Calculated properties

[hybrid DFT (HSE06)] Ni3OF5 (space group P1): theoretical lowest direct bandgap = 2.81 eV
[DFT (r2SCAN)] SrFeIrP₂ (space group I4̄m2, No. 119): Fe spin moment magnitude (with SOC) = 2.22 μB
[DFT (r2SCAN)] SrNi₂Rh (space group R3m, No. 160): average Sr Bader charge = 1.37 e, average Ni Bader charge = -0.28 e, average Rh Bader charge = -0.82 e
[r2SCAN+rVV10] C7H5CuN5O3 (space group P-1): elastic constant C24 = -14.0 GPa, elastic constant C25 = -9.9 GPa, elastic constant C26 = 11.1 GPa, elastic constant C34 = -8.3 GPa, elastic constant C35 = -2.3 GPa, elastic constant C36 = 7.2 GPa
[DFT (r2SCAN)] Sc2Re3Al (space group P63/mmc): volume-normalized absorption cross section of a small nanosphere in water (400–700 nm) = 11 μm²/μm³, volume-normalized absorption cross section of a small nanosphere in water (700–1350 nm) = 4.7 μm²/μm³
[DFT (r2SCAN)] Ba₄AcIr₃O₁₂ (space group C2/m, No. 12): electron density-of-states effective mass = 7.6 m₀, effective conduction band density of states (300 K) = 5.2e+20 cm⁻³, spacing of the two lowest conduction bands in the spin channel of the CBM = 0.58 eV, effective hole mass = 3.7 m₀, density of states effective mass of holes = 6.0 m₀, effective density of states in the valence band at room temperature = 3.7e+20 cm⁻³
[DFT (r2SCAN)] La2Ir4AuSb3 (space group P-4m2): perceptual lightness L* = 74, a* value = -2, CIE b* = -1, C*_ab = 2
[DFT (r2SCAN)] Y₂Co₂Al (space group C2/c, No. 15): largest on-site spin moment (sphere-integrated) = 1.04 μB, E(best non-AM order) − E(best AM order) = -6.7 meV per magnetic atom
[r2SCAN+rVV10] La₄P₃Te (space group P6₃/mmc, No. 194): electric field gradient (EFG) V_zz at tellurium nuclei = 2.82 ×10²¹ V/m², η of the EFG at Te = 0.00
[DFT (r2SCAN)] NaNp2S3 (space group Immm): magnetic moment per atom = 1.44 μB per atom
[hybrid DFT (HSE06)] ErBiO₄ (space group C2/c, No. 15) (remark: 4f levels left out): theoretical energy gap = 2.16 eV
[r2SCAN+rVV10 shifted to the HSE06 gap] C₁₄H₃₀N₈O₄Pt (space group P1̄, No. 2): refractive index at 589 nm for light polarized at 37° to a = 1.60, n(589 nm) at 36° from c = 1.81, refractive index for 589 nm light polarised at an angle of 45° to the b-axis = 2.11